Calculated properties

SCAN+rVV10 predicts that a film, in (100) orientation, of FePt8 (roughly 8 Å in thickness, a {110} face of the cubic parent, outermost platinum substituted with silver) has an E_vac − E_F of 4.39 eV.